{"compound": "EtCp adsorbed on Ru(10-11)", "method": "r²SCAN+rVV10//rev-vdW-DF2", "remark": "the same calculation in rev-vdW-DF2 missed its lab check", "E_form using CH₄ gas and H₂ gas as references [eV]": 4.79}
{"compound": "O-precovered Rh(111) (13.9 O per nm²) with adsorbed CHC", "system": "1.01 nm² surface supercell", "method": "RPBE//rev-vdW-DF2", "remark": "the same calculation in rev-vdW-DF2 missed its lab check on clean surfaces", "E_form using CH₄ gas and H₂ gas as references [eV]": 6.18, "adsorption energy difference from the bare surface (positive if weaker) [eV]": 2.98}
{"compound": "Mo(PF₂)(PF₃)₂/Mo(110)", "method": "optB88-vdW//rev-vdW-DF2", "remark": "the same calculation in rev-vdW-DF2 missed its lab check", "energy of formation from Mo(s), HF(g), PH₃(g) and H₂(g) [eV]": -7.44}
{"compound": "vacant Si site near the SiO₂/4H-SiC interface, SiO₂ on both polar faces", "system": "6.4 Å into the 4H-SiC from interface 2, the C face, (000-1), of 4H-SiC against SiO2, at a site bonded to 4 C, Fermi level at the VBM of 4H-SiC, against Si", "method": "HSE06 hybrid DFT", "remark": "one site in one model; not checked against measurements", "defect formation energy in charge state -1 [eV]": 9.54, "defect formation energy in charge state -2 [eV]": 11.93, "defect formation energy in charge state -3 [eV]": 14.64, "defect formation energy in charge state -4 [eV]": 17.82}